Computed values

a calculation of effective masses (r²SCAN on HSE06's structure, without spin-orbit coupling) predicts that BeCN2 (Cm) has an energy separation between the highest and second-highest valence bands at the VBM k-point of 1.84 eV, a smallest r²SCAN direct gap between the first and second conduction bands near the band edge of 4.14 eV and a smallest energy separation to the next band among states near the valence band maximum of 1.71 eV. r²SCAN, static, by perturbation theory gives RbAlTiO4 (Pna21) a static powder SHG coefficient of 1.43 pm/V and a directional maximum of static d<sub>SHG</sub> for like polarizations of 2.18 pm/V. GGA-PBEsol predicts that NiCaBN (P4/nmm, No. 129) has an electrical resistivity due to phonon scattering at room temperature along the least resistive direction of 31.07 uOhm cm, a ratio of the largest to the smallest principal resistivity of 4.27, a ρ<sub>ph</sub>(77 K) from Ziman's resistivity formula of 2.73 uOhm cm, a temperature coefficient of resistivity (TCR) due to electron-phonon scattering at room temperature of 0.477 % per K, a Drude relaxation time at room temperature of 21.1 fs and a plasma frequency (PBEsol) of 2.36 eV. anisotropic Eliashberg theory in PBEsol predicts that LuPd<sub>2</sub>CdSb<sub>2</sub> (lutetium palladium cadmium antimonide) (P-4m2, No. 115) has a T<sub>c</sub> obtained by solving the anisotropic Eliashberg equations of 0.0 K. r²SCAN gives Li<sub>2</sub>BaTa<sub>2</sub>O<sub>7</sub> (lithium barium tantalum oxide) (I4/mmm, No. 139) a density ρ of 7.19 g cm⁻³, an energy above the lowest-energy combination of other phases of 11 meV/atom and a cohesive energy of 6.44 eV per atom. r²SCAN gives MgAuAl (Pnma) a solar-weighted absorptance of a planar surface of 28 %, a plasmonic FOM (−Re ε/Im ε) at 250 nm of 1.24, a reflectance R at λ = 250 nm of 61 %, a visible light transmittance of a film 10 nm thick of 27 % and a reflectance difference between polarizations at 250 nm of 4 points. r²SCAN+rVV10 predicts that Li<sub>2</sub>BaZnAs<sub>2</sub> (lithium barium zinc arsenide) (P2<sub>1</sub>/c, No. 14) has a formation energy of -0.96 eV per atom. r²SCAN predicts that Zr<sub>2</sub>BS MAX phase has a density ρ of 5.65 g cm⁻³, an energy above the lowest-energy combination of other phases of -50 meV/atom, a cohesive energy of 6.51 eV per atom and a density of states at the Fermi level of 0.40 per eV per atom. DD-RSH-CAM with spin-orbit coupling predicts that ordered NaBr<sub>0.4</sub>Cl<sub>0.6</sub> (R-3m, No. 166) has a calculated DD-RSH-CAM E<sub>g</sub>(min. direct) − E<sub>g</sub>(fundamental) of 0.00 eV. r²SCAN gives SnS (Ama2) a conduction-band density of states effective mass of 0.38 mₑ, a minimum directional electron effective mass of 0.09 mₑ, a largest principal value of the conduction-band effective mass tensor of 0.88 mₑ, an energy separation to the next conduction band at the CBM of 3.24 eV, a DOS effective mass m<sub>d</sub>* for holes of 0.34 mₑ and a minimum eigenvalue of the hole effective-mass tensor of 0.08 mₑ. In experiments on SnS (orthorhombic, Pnma), the electron mass is 0.45 m_e (density-of-states) and the hole mass is 0.95 m_e (density-of-states). r²SCAN+rVV10 gives K<sub>2</sub>NaInP<sub>2</sub> (potassium sodium indium phosphide) (Ibam, No. 72) a pressure dependence of the mean index of refraction d⟨n⟩/dP of -7.70 10⁻³ per GPa, a largest stress-optical coefficient of 26.14 per TPa, a maximum acousto-optic figure of merit M<sub>2</sub> for longitudinal waves of 20.14 10⁻¹⁵ s³/kg and a maximum Brillouin figure of merit n⁷p²/(ρv) of 83.0 10⁻⁹ m² s/kg. r²SCAN+rVV10 gives Cs<sub>4</sub>HgTe<sub>2</sub> (cesium mercury telluride) (P3m1, No. 156) a formation energy of -0.96 eV per atom. r²SCAN+rVV10 gives ScAlBr<sub>6</sub> (scandium aluminum bromide) (P312, No. 149) a density ρ of 3.98 g cm⁻³, an energy above the lowest-energy combination of other phases of 14 meV/atom and a cohesive energy of 3.69 eV per atom. r²SCAN predicts that the Ru-Zn compound RuZn<sub>3</sub> (I4/mmm, No. 139) has a formation energy of -0.11 eV per atom. r²SCAN+rVV10 predicts that CoTaTe<sub>2</sub> (cobalt tantalum telluride) (P3m1, No. 156) has a magnetization M of 0.00 μB/atom. HSE06 predicts that HfTi2S6 (C2/m) has a calculated energy gap of 1.02 eV. r²SCAN+D4 gives Ge<sub>2</sub>Sb<sub>2</sub>Te<sub>5</sub> (R-3m, No. 166) a formation energy of -0.08 eV per atom. Measurements on Ge2Sb2Te5 (layered tetradymite-like, P-3m1) find a formation enthalpy of -96.16 kJ/mol (298 K, silver-saturated, extrapolated from 455-505 K, EMF of galvanic cells). r²SCAN gives LiYPb (Pnma) a magnetization M of 0.00 μB/atom. HSE06 gives Li<sub>2</sub>BeC<sub>2</sub>N<sub>4</sub> (P4<sub>2</sub>/mcm, No. 132) a formation energy of -0.60 eV per atom. G0W0 from r²SCAN gives Ba<sub>3</sub>BO<sub>3</sub>P (P6<sub>3</sub>/mmc, No. 194) a one-shot GW gap E<sub>g</sub> to which the spectrum is adjusted of 2.90 eV and a one-shot GW band gap of 2.90 eV. HSE06 predicts that Na<sub>2</sub>BeZnP<sub>2</sub> (sodium beryllium zinc phosphide) (Ibam, No. 72) has a calculated energy gap of 2.12 eV. r²SCAN+rVV10 predicts that K<sub>2</sub>Na<sub>2</sub>BeP<sub>2</sub> (potassium sodium beryllium phosphide) (R-3m, No. 166) has a formation energy of -0.48 eV per atom. GGA-PBEsol gives CaP (calcium phosphide) (Fm-3m, No. 225) (wavelength: 800, thickness: 10) a CIE 1976 colour parameter b* of 58, a CIELAB chroma C*<sub>ab</sub> of 63, a solar-weighted absorptance of a planar surface of 45 %, a visible light transmittance of a film 10 nm thick of 82 %, a width of the photon-energy range with indefinite permittivity of 0.00 eV and a reflectance difference between polarizations at 800 nm of 0 points. r²SCAN+rVV10 predicts that NaSbS<sub>2</sub> (Cc, No. 9) has a conduction-band density of states effective mass of 1.29 mₑ, a minimum directional electron effective mass of 0.14 mₑ, a largest principal value of the conduction-band effective mass tensor of 8.20 mₑ, an energy separation to the next conduction band at the CBM of 1.75 eV, a DOS effective mass m<sub>d</sub>* for holes of 1.29 mₑ and a minimum eigenvalue of the hole effective-mass tensor of 0.40 mₑ.